Calculated properties

Co2CuAl3 (space group P4/mmm), (110) surface, 4.0 Å film by DFT-PBEsol (remark: doubtful) -> spin polarisation near the Fermi level -36.85 %
TaMn2Si (space group Fm-3m), Ga substituting for Si, 1 in 8 by HSE12 -> spin polarisation near the Fermi level -99.99 %, cell spin magnetic moment 9 Bohr magnetons
Sm2BiO2(101) surface (space group I4/mmm), 11.3 Å slab by DFT-PBEsol -> spin polarisation near the Fermi level 95.97 %, maximum site-projected spin moment 5.077 Bohr magnetons
U3Al2Si3 (space group I4cm), Nb substituting for U (10-fold site), 1 in 12 by AM05 (remark: doubtful: the result may owe much to the strain of another method's geometry) -> spin polarisation near the Fermi level 10.41 %, cell spin magnetic moment 2.772 Bohr magnetons, maximum site-projected spin moment 1.326 Bohr magnetons
KOsOCl4 (space group C2/m), 2D form, 2-layer stack by r2SCAN+D3(BJ) (remark: doubtful) -> spin polarisation near the Fermi level -58.01 %, maximum site-projected spin moment 0.214 Bohr magnetons
IrCo2NiGa4 (space group R-3m), (11-20) surface, 4.1 Å film by DFT-HSE06 (remark: doubtful) -> spin polarisation near the Fermi level 13.97 %
InCoF6 (space group R-3), neutral In self-interstitial, 32-atom host supercell by LDA+U -> spin polarisation near the Fermi level -100 %, cell spin magnetic moment 13 Bohr magnetons, maximum site-projected spin moment 2.992 Bohr magnetons
YbRu2Si2, thin (100)-oriented layer, around 8 angstroms thick, outermost ruthenium swapped out for cobalt by DFT-PBEsol -> spin polarisation near the Fermi level -39.27 %, maximum site-projected spin moment 0.365 Bohr magnetons
Ta5Fe(110) surface (space group P4/mmm), 4.5 Å slab by HISS -> spin polarisation near the Fermi level -15.90 %, maximum site-projected spin moment 2.641 Bohr magnetons
Ru2RhCoAl4 (space group R3m), Cu substituting for Ru (8-fold site), 1 in 8 by DFT-HSE06 -> spin polarisation near the Fermi level -9.44 %, maximum site-projected spin moment 1.585 Bohr magnetons
mcbirneyite (copper(II) orthovanadate) by DFT-PBEsol (remark: doubtful: the cells may be in different spin or electronic states, so their differences needn't come from the stated change) -> spin polarisation near the Fermi level -37.26 %
Fe3Co2Pd(110) surface (space group P4/mmm), 5.8 Å slab by DFT-r2SCAN (remark: doubtful) -> spin polarisation near the Fermi level -54.37 %
Sr4MoVO8 (space group Cmmm), neutral vacancy on the Sr sublattice (site 2 of 2), 28-atom host supercell by DFT-HSE06 (remark: doubtful) -> spin polarisation near the Fermi level 68.65 %, cell spin magnetic moment 4 Bohr magnetons
PtNiCu2 (space group I-4m2), substitutional Co impurity at the Cu site (site 1 of 2), 25% Co substitution by DFT (LDA) -> spin polarisation near the Fermi level -32.86 %, cell spin magnetic moment 2.655 Bohr magnetons, maximum site-projected spin moment 1.548 Bohr magnetons
Sr2NiZn2P3 (space group P63/mmc), substitutional Au impurity at the Zn site, substitution level 1/12 by DFT-PBEsol (remark: doubtful) -> spin polarisation near the Fermi level -3.08 %, maximum site-projected spin moment 0.076 Bohr magnetons
Ta5Co(100) surface (space group C2/m), 9.6 Å slab by DFT-HSE06 -> spin polarisation near the Fermi level 6.50 %, maximum site-projected spin moment 1.863 Bohr magnetons